Task: estimate the PBE0+D3(BJ)-ATM result for Nb3TaO10 [Cm] (remark: doubtful: it includes the strain energy of another functional's geometry).
Answer: Ta2O5–Nb2O5 mixing energy (Cmmm endmembers as reference) -0.307 meV/atom